First-principles data

When tetragonal TaPt<sub>6</sub>Sn (P4/mmm, tetragonal) (-3% (001) biaxial strain) is calculated with OFR2, the calculated band gap is 0.00 eV.
When cubic Laves phase YCo<sub>2</sub> is calculated with MACE-MPA-0 (machine-learned potential) (remark: without LO-TO splitting), the top optical phonon is 214 cm⁻¹.
When PtNb2S6 (C2/m) is calculated with vdW-DF-C09, the density of states within about 0.2 eV of the Fermi level is 0.154 states/eV per atom.
We ran PBEsol+D3(BJ) on KMgBiI6 (P312) and found that its mean electron mass is 1.11 electron masses.
When ZnS (P63mc) (+2.4% uniaxial strain along [11-20]) is calculated with PET-OMAD-S (machine-learned potential), the energy relative to the unstrained cell is 3.099 meV/atom and the uniaxial stress, positive in tension is 2.151 GPa.
When monoclinic W<sub>16</sub>AgAu (C2/m, monoclinic) is calculated with DFT-PBEsol, the energy of formation is 0.25 eV per atom.
When trigonal SnPt<sub>2</sub>S<sub>3</sub>Se<sub>3</sub> (P3m1, trigonal) is calculated with HSE06+D3(BJ), the calculated smallest direct gap is 1.564 eV.
When UAuGa (P63/mmc) is calculated with DFT-PBEsol, the density of states within about 0.2 eV of the Fermi level is 1.350 states/eV per atom, the spin polarisation near the Fermi level is 51.07 % and the largest spin moment on one atom is 2.168 μB.
When Au6InSb (I4/mmm) is calculated with DFT-PBEsol, the lowest optical phonon at the zone centre (negative if imaginary) is 27.70 cm⁻¹.
When hexagonal SrCoSb (P6<sub>3</sub>/mmc, hexagonal) is calculated with SevenNet-0 (machine-learned potential), the elastic constant C44 is 20.20 GPa, the Poisson's ratio (Hill average) is 0.317, the longitudinal speed of sound in a polycrystal is 3.695 km/s, the transverse speed of sound in a polycrystal is 1.912 km/s and the elastic Debye temperature is 215.3 K.
When orthorhombic YGeNO<sub>2</sub> (I2<sub>1</sub>2<sub>1</sub>2<sub>1</sub>, orthorhombic) (lattice fixed to that of YTiNO<sub>2</sub>) is calculated with DFT-PBEsol, the calculated smallest direct gap is 0.993 eV.
We ran DFT-HSE06 on cubic Si<sub>3</sub>Bi<sub>4</sub> (P-43m, cubic) (at 2 GPa) and found that its calculated smallest direct gap is 0.446 eV.
We ran r2SCAN50 on trigonal Ba<sub>2</sub>CaS<sub>3</sub> (P-3m1, trigonal) (lattice fixed to that of Ba<sub>2</sub>SrS<sub>3</sub>) and found that its calculated smallest direct gap is 6.000 eV.
We ran TM on rock-salt TiC (Fm-3m) (+1% uniaxial strain along [110]) and found that its calculated band gap is 0.00 eV.
We ran DFT-PBEsol on tetragonal PbCdS<sub>2</sub> (I-42d, tetragonal) (lattice fixed to that of PbZnS<sub>2</sub>) and found that its mean electron mass is 0.37 electron masses.
We ran DFT-r2SCAN on tetragonal Ba<sub>2</sub>Ag<sub>4</sub>CuGe<sub>3</sub> (P-4m2, tetragonal) and found that its volume is 22.7 Å³ per atom.